Simulation summary

| Compound | Space group | Case | Method | Remark | Result |
|---|---|---|---|---|---|
| bilayer of α-In2Se3-type Al2Se3 (fourfold side down) in AbBcA BaAcB stacking | - | site letters run upward through the stack, cations lowercase and anions uppercase | rev-vdW-DF2 | not checked against measurements; rough, as the gap is nearly or fully closed | absolute VBM position (referenced to the vacuum above) -6.632 eV; conduction band minimum relative to the top vacuum level -6.540 eV |
| gaseous PtH2 | - | name: platinum dihydride | binary-encounter-Bethe (BEB) theory on G0W0 levels//ωB97X-D3(BJ) | not checked against measurements | electron-impact TICS at 10 eV 0.209 Å²; electron-impact TICS at 12 eV 0.981 Å²; electron-impact TICS at 15 eV 2.30 Å²; electron-impact TICS at 20 eV 4.31 Å²; electron-impact TICS at 30 eV 6.66 Å²; electron-impact TICS at 50 eV 8.27 Å² |
| reaction Mo((CH3)3CN)2(NH2)* → Mo((CH3)3CN)(NH2)* + (CH3)3CN* on Mo/N-terminated β-Mo2N(001) | - | - | r²SCAN+rVV10//rev-vdW-DF2 | the same calculation in rev-vdW-DF2 missed its lab check; the program warned about an electronic state; only an estimate, as no saddle converged | barrier height from the adsorbed reactant to the transition state 0.87 eV |
| isolated Ti adatom at the A-type step (square microfacet) of Rh(111) | - | - | transition-state theory on r²SCAN+rVV10 with PBEsol's prefactor | this method missed its lab check on barriers; the slab's magnetism may be an artefact | single-path rate of terrace migration by hopping at 25 °C 2.4e+07 s⁻¹; single-path rate of terrace migration by hopping at 100 °C 2.6e+08 s⁻¹; single-path rate of terrace migration by hopping at 250 °C 3.8e+09 s⁻¹; single-path rate of terrace migration by hopping at 400 °C 1.7e+10 s⁻¹ |
| a-InGaZnO4 with 6.9 surface OH sites per nm² | - | band of the Ga-O stretch of O bonded to Ga and Si (one mode per cell) at the reacting site after the step O-SiH3* + H2O → O-SiH2(OH)* + H2 (earlier: SiH3(NiPr2) binds at O-H and loses NiPr2 as HNiPr2), A_cell = 1.2 nm² | rev-vdW-DF2 | such values missed their lab check in r2SCAN+rVV10; one small patch, and a learned potential made the glass; the product may have lower forms | ω_harm 516 cm-1 |
| alpha-quartz germanium dioxide | P3121 | Al interstitial, in the energetically most favorable arrangement on its migration route | HSE06 | not checked against measurements | minimum eigenvalue of the elastic dipole tensor P(q = +1), electron chemical potential at the VBM (positive for a defect that expands the host) 3.0 eV; elastic dipole tensor, middle principal component, q = +1, EF at VBM, positive if the defect expands the lattice 4.9 eV; largest eigenvalue of the defect force-dipole tensor at charge +1, with the Fermi level at the valence band edge (positive when the defect expands the lattice) 8.3 eV |
| single O2 molecule on freestanding graphene with a pore formed by removing one six-carbon ring and capping each of the 6 edge atoms with one H | - | - | HSE06-D3(BJ) on r²SCAN+rVV10 geometries | r2SCAN+rVV10 missed its lab check on the few such cases measured; the gas may also react with the sheet; partly strain, at r2SCAN+rVV10's lattice constant | ETS − E_sheet − E_gas for permeation 1.45 eV; ΔE‡ for passage through the sheet from the physisorption well 1.55 eV |
| baddeleyite (zirconia) | - | complex of N on the O site and Cl on the O site, charge +1, spin 1/2, on the O site with 3 Zr at a mean 2.09 Å and the O site with 3 Zr at a mean 2.09 Å, about C1 symmetry, nucleus: Zr with 5 O at 2.04 to 2.24 Å, 1 N at 2.16 Å and 1 Cl at 2.63 Å, 2.16 Å from the atom with the most spin | HSE06 | this charge is never the stable one | Voronoi atomic spin population ρ -0.006 electrons; net s-electron spin within the atom's projector augmented-wave sphere -0.003 electrons; integrated d spin density inside the atomic PAW sphere -0.008 electrons; f-projected spin magnetization within the atom's PAW sphere 0.001 electrons |
| the reaction Ir(cyclo[CCH2CH2CHCHCH2CH2CH])(MeCp)* → Ir(MeCp)* + cyclo[CCH2CH2CHCHCH2CH2CH]* on Ir(111) precovered with 5.0 O per nm² | - | 1.61 nm² cell | harmonic transition-state theory on rev-vdW-DF2 | this method missed its lab check on clean surfaces' barriers; an adsorbate's ring lies on the surface, and has nearly left its metal; only an estimate, as no saddle converged | log₁₀ of the forward rate constant kf (s⁻¹) at 200 °C -8.6; log₁₀ of the forward rate constant kf (s⁻¹) at 300 °C -4.7; log₁₀ of the forward rate constant kf (s⁻¹) at 400 °C -2.1 |
| gaseous Se(NHMe)(NEtMe) | - | name: (ethylmethylamido)(methylamido)selenium | PBE0-D3(BJ)//ωB97X-D3(BJ) | not checked against measurements | vertical ionization potential 7.97 eV |
| a Si vacancy near the interface of SiO2 on 4H-SiC(1-100) | - | 1.0 Å into the 4H-SiC from interface 1, at a site bonded to 3 C + 1 O, Fermi level at the VBM of 4H-SiC, against Si | HISS | one site in one model; includes a wider rearrangement of the stack; its rebonding leaves an atom further out short of a bond; not checked against measurements | ΔHf (q = -4) 20.96 eV |
| reaction MoI4* + Si* -> MoI3* + SiI* on silicon-terminated tetragonal MoSi2(112) precovered with 16.9 Si/nm² | - | lateral cell area: 1.24 nm² | harmonic transition-state theory on optB88-vdW//rev-vdW-DF2 | the same calculation in rev-vdW-DF2 missed its lab check on clean surfaces' barriers; the surface itself rearranges; the layer rearranges into a lower form than its reference; the layer has a lower arrangement that the search missed; the barrier may be too high, as the path starts above the reactants' lowest state; may be too fast, as any rise to the separated fragments isn't counted | log10 of the forward rate constant in s⁻¹ at 200 °C, per site at unit coverages -0.3; log10 of the forward rate constant in s⁻¹ at 300 °C, per site at unit coverages 2.0; log10 of the forward rate constant in s⁻¹ at 400 °C, per site at unit coverages 3.6 |
| polar orthorhombic (Pca21) ZrO2 with Al on 6.25% of the cation sites and Cl on 3.12% of the anion sites | - | stress-free, one quasi-random Zr30Al2O62Cl2 cell, single domain, axis 1 the long one and 3 along the polarization as counted from fluorite | r²SCAN | not checked against measurements | elastic constant C44 78 GPa; elastic constant C55 49 GPa; elastic constant C66 92 GPa |
| W-site-doped 2H-WSe2 (P63/mmc) with an atomic ratio Mn/(W + Mn) of 4.17% (6.7×10²⁰ cm⁻³) | - | bulk vdW solid, neutral dopant array, undoped-host lattice parameters from r2SCAN+rVV10, site point group mm2, SOC off | LAK on r²SCAN+rVV10 geometries | not checked against measurements; another form is close in energy, and other methods may prefer it | total magnetization per dopant atom 1 μ_B; Mn magnetic moment 2.66 μ_B; magnetic moment on the atoms neighboring Mn -0.48 μ_B |
| monoclinic HfO2 | P21/c | Al on Hf's site next to Sc on Hf's site, charge -1, spin 1/2, about C1 symmetry, nucleus: Hf with 7 O at 2.04 to 2.25 Å, 6.7 Å from the atom with the most spin | DD-PBE0 on HSE06 geometries | this charge is never the stable one | Voronoi atomic spin population ρ 0.000 electrons |
| hydrogenated amorphous silicon carbonitride (SiCN:H) with 21% H (modelled as Si46N32C26H28) | - | reaction Si-C + H2 → Si-H + H-C of one molecule with one Si-C bond, at one 1.96 Å bond picked as typical, with the attacked Si bonded to 3 N and 1 C, and the leaving C to 4 Si at angles of 111°, 122° and 127° to the bond | r²SCAN+rVV10 | not checked against measurements; the glass is a bond-switching model; this glass's gap and easiest reactions may be those of defects | reactant complex energy with respect to the isolated molecule and the empty glass 0.10 eV |
| gaseous Fe(OH)(Me-amd) | - | name: (N,N'-dimethylacetamidinato)(hydroxo)iron | G0W0@ωB97X-D3(BJ)//ωB97X-D3(BJ) | not checked against measurements | vertical ionization energy from occupied level 7 (counted from the HOMO, degenerate levels as one) 10.2 eV; vertical ionization energy from occupied level 8 (counted from the HOMO, degenerate levels as one) 10.4 eV; vertical ionization energy from occupied level 9 (counted from the HOMO, degenerate levels as one) 11.0 eV; vertical ionization energy from occupied level 10 (counted from the HOMO, degenerate levels as one) 11.2 eV; vertical ionization energy from occupied level 11 (counted from the HOMO, degenerate levels as one) 11.4 eV; vertical ionization energy from occupied level 12 (counted from the HOMO, degenerate levels as one) 11.5 eV |
| hydrogen interstitial (H_i) in a-In-Ga-Mg-O with In:Ga:Mg = 1:1:1 | - | independent structural model 4 with 154 atoms | HISS | a learned potential made the glass; not checked against measurements | E_CBM − ε(+1/-1) for the lowest-energy site at each q (hydride only at q = -1) -0.23 eV; energy separation EC − ET for the +1/-1 transition between the lowest-energy sites of the two charge states 0.00 eV |
| gaseous HfCl3(hmds) | - | name: (bis(trimethylsilyl)amido)trichlorohafnium | G0W0@ωB97X-D3(BJ)//ωB97X-D3(BJ) | not checked against measurements | vertical ionization energy from occupied level 1 (counted from the HOMO, degenerate levels as one) 9.7 eV; vertical ionization energy from occupied level 2 (counted from the HOMO, degenerate levels as one) 10.7 eV; vertical ionization energy from occupied level 3 (counted from the HOMO, degenerate levels as one) 11.1 eV; vertical ionization energy from occupied level 4 (counted from the HOMO, degenerate levels as one) 11.2 eV; vertical ionization energy from occupied level 5 (counted from the HOMO, degenerate levels as one) 11.4 eV; vertical ionization energy from occupied level 6 (counted from the HOMO, degenerate levels as one) 11.7 eV |
| amorphous Si3N4 with 4.3 NH2 and 4.3 NH per nm² | - | band of the antisymmetric Si-N stretch of N bonded to Hf and three Si (the lower in wavenumber of 2 such; one mode per cell) at the reacting site after the step N-H* + HfCl4 → N-HfCl3* + HCl, 1.2 nm² cell | rev-vdW-DF2 | not checked against measurements; one small patch, and a learned potential made the glass; the product may have lower forms | integrated IR absorption intensity per cell, polarised along the surface normal 10 km/mol |
| hexagonal lanthanum oxide | - | complex of Hf on the La site and Hf on the La site, lowest formation energy configuration for each q | r²SCAN | depends on the cell's size; its two charges lie on unlike sites or axes; not checked against measurements | ∂(ε(+2/0) − E_VBM)/∂P -1 meV/GPa; linear pressure coefficient of E_CBM − ε(+2/0) 3 meV/GPa |
| Si dangling bond (backed by three O) with Al in place of the Si near the interface of SiO2 on Si(110) | - | 4.3 angstroms inside the SiO2 (amorphous) from interface 2 | HSE06 | one site in one model; shallow levels aren't counted | stable charge state throughout the Si band gap 0.00 e |
| hydroxylated α-Al2O3(0001) surface with 15.3 bridging OH groups per nm² | - | band of the O-H stretch of weakly hydrogen-bonded OH bonded to two Al (the lower in wavenumber of 2 such; one mode per cell) at the reacting site before the step O-SiMe3* + ZnEt2 → O-ZnEt* + SiMe3Et (earlier: SiMe3(NMe2) binds at O-H and loses NMe2 as HNMe2), A_cell = 1.4 nm² | r²SCAN+rVV10 | such values missed their lab check in r2SCAN+rVV10; rough for a hydrogen-bonded group | Morse estimate of the anharmonic vibrational wave number 3663 cm-1 |
| ordered Ga0.875Al0.125As | F-43m | Pd on the Al site, alloy with ordered site occupancies | r²SCAN with HSE06 band edges | a charge may not be stable; a lower state may be missing; a further charge may be stable | lower limit of the stable charge states -2 e |